formula & system & theory & remark & smallest unit cell dimension [Å] & second-longest lattice constant [Å] & largest lattice constant [Å] & cell volume per formula unit [Å³] & max. displacement from ideal site [Å] \\
\hline
Gd-doped anatase TiO$_{2}$ with 1 Gd on the Ti sublattice and 1 H at interstitial sites per 16 f.u. & most stable configuration found, stress-free, Pm symmetry & r2SCAN+rVV10 & not checked against measurements & 3.792 & 3.802 & 9.760 & 35.18 & 0.61 \\